DFT results

Co2 Fe3 Mn2 Pt1 (C2/m) was studied in PET-OMat-S (machine-learned potential) (remark: without LO-TO splitting), where its highest zone-center phonon frequency equals 305 cm⁻¹.